Formula & Space group & Case & Method & Remark & Result \\
\hline
In$_4$Ga$_3$Sb$_7$ & #146 & neutral missing antimony atom (v$_{Sb}$) (site 1 of 3), 28-atom cell & PBEsol & - & computed gap between filled and empty levels 0.000 eV \\
Ag$_2$InGaSe$_2$Te$_2$ & #5 & antimony incorporated on the selenium sublattice (Sb$_{Se}$), 1 in 8 & PBEsol & - & computed gap between filled and empty levels 0.000 eV \\
LuWO$_4$Cl & #2 & neutral lutetium interstitial (Lu$_{i}$), 28-atom cell & HSE06 & - & computed gap between filled and empty levels 0.000 eV; largest spin moment on one atom 0.708 μB \\
stannite copper zinc germanium selenide & - & - & PBEsol & - & computed gap between filled and empty levels 0.000 eV \\
RbAg$_2$FeV$_2$O$_8$ & #147 & neutral vanadium-on-silver antisite, 42-atom cell & HSE06 & not the ground state & computed gap between filled and empty levels 0.593 eV; net spin moment of the cell 15 μB; largest spin moment on one atom 4.180 μB \\
ScAuOSe & #4 & neutral missing gold atom (v$_{Au}$) (2-fold site), 32-atom cell & HSE06 & - & computed gap between filled and empty levels 0.000 eV; largest spin moment on one atom 0.143 μB \\
CdZn$_5$Te$_6$ & #156 & neutral missing zinc atom (v$_{Zn}$) (site 5 of 5), 36-atom cell & PBEsol & - & computed gap between filled and empty levels 0.000 eV \\
La$_2$FeAlO$_6$ & #87 & - & r²SCAN & not the ground state & computed gap between filled and empty levels 1.521 eV \\
ZrTiSe2Te2 & - & sheet & HSE12 & - & computed gap between filled and empty levels 0.053 eV \\
TiS$_3$ (titanium trisulfide) & #11 & copper incorporated on the titanium sublattice (Cu$_{Ti}$), 1 in 8 & HISS & - & computed gap between filled and empty levels 0.243 eV; largest spin moment on one atom 0.245 μB \\
Fr$_2$MgS$_2$ & #72 & neutral missing francium atom (v$_{Fr}$), 30-atom cell & r2SCAN0 & - & computed gap between filled and empty levels 0.000 eV \\
VMoO$_5$ (vanadyl molybdate) & #85 & - & AK13 & - & computed gap between filled and empty levels 1.109 eV \\
HfPtSi & #62 & manganese incorporated on the platinum sublattice (Mn$_{Pt}$), 1 in 8 & HSE06 & doubtful: the cell isn't fully relaxed & computed gap between filled and empty levels 0.000 eV; net spin moment of the cell 3.5 μB; largest spin moment on one atom 3.712 μB \\
SiGe & R3 & Sb substituting for Ge (next to 2 Ge and 2 Si), 1 in 16 & BLYP & - & computed gap between filled and empty levels 0.000 eV \\
InGa4Al3Sb8 & R3m & Cd substituting for Ga (site 4 of 4), 1 in 16 & TM & - & computed gap between filled and empty levels 0.000 eV \\
TaP (tantalum phosphide) & #109 & tin incorporated on the tantalum sublattice (Sn$_{Ta}$), 1 in 18 & HSE06 & - & computed gap between filled and empty levels 0.000 eV \\
RbScSe$_2$O$_6$ & #186 & chlorine incorporated on the oxygen sublattice (Cl$_{O}$) (4-fold site), 1 in 24 & DD-r2SCANH & - & computed gap between filled and empty levels 3.521 eV; net spin moment of the cell 1 μB; largest spin moment on one atom 0.192 μB \\
Cd$_3$HgSe$_3$Te & #156 & - & r²SCAN & - & computed gap between filled and empty levels 0.091 eV \\
TiAgF$_6$ & #2 & - & HSE06 & - & computed gap between filled and empty levels 2.537 eV; largest spin moment on one atom 0.702 μB \\
KGa$_3$ & #22 & neutral missing gallium atom (v$_{Ga}$) (4-fold site), 24-atom cell & TPSS & - & computed gap between filled and empty levels 0.000 eV \\
Cd$_7$S$_3$SeTe$_3$ & #8 & antimony incorporated on the tellurium sublattice (Sb$_{Te}$) (site 1 of 3), 1 in 9 & HSE06 & - & computed gap between filled and empty levels 0.000 eV \\
Sb$_4$Te$_3$ & #12 & phosphorus incorporated on the tellurium sublattice (P$_{Te}$) (site 2 of 3), 1 in 18 & r2SCAN+D3(BJ) & - & computed gap between filled and empty levels 0.000 eV \\
IrRh$_5$S$_8$ & #119 & neutral carbon interstitial (C$_{i}$), 28-atom cell & PBEsol & - & computed gap between filled and empty levels 0.000 eV \\
BiSb$_5$S$_2$Te$_7$ & #1 & tin incorporated on the antimony sublattice (Sn$_{Sb}$) (site 2 of 5), 1 in 10 & rVV10 & - & computed gap between filled and empty levels 0.000 eV \\
Ga$_4$P$_3$As & #17 & neutral missing phosphorus atom (v$_{P}$) (site 1 of 3), 32-atom cell & r2SCAN+D3(BJ) & - & computed gap between filled and empty levels 0.000 eV \\
In$_5$Ga$_2$P$_3$As$_4$ & #8 & neutral missing indium atom (v$_{In}$) (site 2 of 5), 42-atom cell & PBEsol & doubtful: the moment doesn't fit the electron count, so bands are partly filled on this k-mesh & computed gap between filled and empty levels 0.000 eV \\
2H-WS2 & P63/mmc & Mg substituting for W, 1 in 8 & rVV10 & - & computed gap between filled and empty levels 0.000 eV \\
γ-indium monoselenide & #160 & - & LDA & - & computed gap between filled and empty levels 0.186 eV \\
HfSn$_2$PtS$_8$ & #12 & gallium incorporated on the tin sublattice (Ga$_{Sn}$), 1 in 4 & HSE06 & - & computed gap between filled and empty levels 0.000 eV \\
Sn$_7$Ge$_9$ & #1 & aluminum incorporated on the germanium sublattice (Al$_{Ge}$) (site 9 of 9), 1 in 18 & HSE06 & - & computed gap between filled and empty levels 0.000 eV \\
ilmenite-type zinc metagermanate & #148 & chromium incorporated on the zinc sublattice (Cr$_{Zn}$), 1 in 8 & HSE06 & - & computed gap between filled and empty levels 0.817 eV; net spin moment of the cell 4 μB; largest spin moment on one atom 3.652 μB \\
2H-tungsten ditelluride & - & titanium incorporated on the tungsten sublattice (Ti$_{W}$), 25% Ti & mTASK & - & computed gap between filled and empty levels 0.031 eV \\